Q: What does GGA-PBEsol give for Hf$_8$AlGa$_3$S$_2$ (P1)?
A: The ΔH$_f$ is -0.75 eV per atom.

Q: What does r²SCAN give for a gallium substitutional on zinc (6-fold site) in TaZn$_2$ (P6$_3$/mmc) (12.5% Ga)?
A: The DOS within ~0.4 eV of E$_F$ is 0.370 states/eV per atom.

Task: estimate the GGA-PBEsol result for YNiP$_2$ (I-4m2).
Answer: lowest zone-centre optic mode frequency (negative when imaginary) 171.0 cm⁻¹

Q: What does HSE give for a (10-10) surface slab of Nb$_2$RuAl$_3$ (about 13 Å thick (on the ordered crystal's own axes))?
A: The WF is 4.09 eV.

Q: What does vdW-DF-cx give for the (010) KAs$_2$ surface (C2/m) (10.9 Å film) (remark: doubtful: it includes the strain energy of another functional's geometry)?
A: The specific surface energy is 0.50 J m⁻².

Q: What does HSE give for the (10-10) GdCd$_3$ surface (P6$_3$/mmc) (11.4 Å film)?
A: The total magnetic moment per atom is 1.90 μB per atom.

Q: What does GGA-PBEsol give for a sulfur substitutional on oxygen in double perovskite Sr$_2$CoNbO$_6$ (Fm-3m) (1 in 24)?
A: The energy of substitution is 4.14 eV.

Task: estimate the vdW-DF-cx result for the (10-10) Ca$_2$VIr$_3$ surface (P6$_3$/mmc) (9.5 Å film) (remark: doubtful: it includes the strain energy of another functional's geometry).
Answer: specific surface energy 2.07 J m⁻²

Task: estimate the GGA-PBEsol result for a gallium substitutional on magnesium in BaMg$_2$FeH$_8$ (P-3m1) (1 in 6) (remark: doubtful).
Answer: total spin moment per cell 0.145 Bohr magnetons and largest atomic spin magnetic moment 0.023 Bohr magnetons

Q: What does HSE give for a gallium substitutional on boron in Tl$_3$BO$_3$ (P6$_3$/m) (1 in 4)?
A: The calculated largest energy gap near the Fermi level is 1.736 eV and the calculated highest occupied to lowest unoccupied eigenvalue gap is 1.736 eV.

Q: What does GGA-PBEsol give for the neutral ruthenium vacancy in ThCr2Si2-type BaRu$_2$As$_2$ (25-atom cell)?
A: The DOS within ~0.4 eV of E$_F$ is 0.480 states/eV per atom.

Q: What does SOGGA give for a neutral arsenic interstitial in CsZnAs (P-6m2) (36-atom cell, from the pure elements) (remark: doubtful: it includes the strain energy of another functional's geometry)?
A: The ΔE$_f$ is 1.11 eV.

Task: estimate the GGA-PBEsol result for a magnesium substitutional on tungsten in epsilon-Fe2N-type W$_2$C (1 in 18).
Answer: DOS within ~0.4 eV of E$_F$ 0.478 states/eV per atom

Task: estimate the HLE16 result for Li3Hg2In3SeS7 (P1).
Answer: hole conductivity effective mass (directional harmonic mean) 0.911 mₑ

Q: What does DFT-LDA give for the (110) MgSc$_3$Ni$_2$ surface (P4/mmm) (4.4 Å film) (remark: doubtful: it includes the strain energy of another functional's geometry)?
A: The specific surface energy is 1.28 J m⁻².

Q: What does DFT-LDA give for a (100) surface slab of Sc$_2$AlN$_3$ (about 11 Å thick ({211} on the underlying cubic axes), with Y for the outermost Sc)?
A: The DOS within ~0.2 eV of E$_F$ is 0.290 states/eV per atom.

Task: estimate the r2SCAN+rVV10 result for an iron substitutional on copper in BaNiCu$_2$ (R-3m) (1 in 16) (remark: doubtful: it includes the strain energy of another functional's geometry).
Answer: energy of substitution 0.52 eV

Task: estimate the LAK result for Sc$_3$InCr$_2$O$_{12}$ (Amm2).
Answer: average electron effective mass 1.52 mₑ

Task: estimate the GGA-PBEsol result for the (001) Y$_3$Sc$_2$ surface (C2/c) (4.1 Å film).
Answer: WF 3.16 eV

Q: What does r²SCAN give for a silver substitutional on rhodium in HfZrMoRh (P4mm) (1 in 8)?
A: The energy of substitution is 1.66 eV.

Task: estimate the HSE12s result for the (11-20) surface of Li2BaSrBi2 (P-3m1) (4.9 Å film).
Answer: calculated band gap E$_g$ 0.93 eV

Task: estimate the r2SCAN+SOC result for the (100) ZrMoN surface (P4/nmm) (8.0 Å film).
Answer: DOS within ~0.2 eV of E$_F$ 0.648 states/eV per atom

Q: What does HSE give for a (110) surface slab of TiAg$_2$Al (about 8 Å thick, with Nb for the outermost Ti)?
A: The calculated band gap E$_g$ is 0.00 eV.

Task: estimate the PET-OMat-S (machine-learned potential) result for the (001) surface of NbZnGa (P4/nmm) (13.6 Å film).
Answer: specific surface energy 1.63 J m⁻²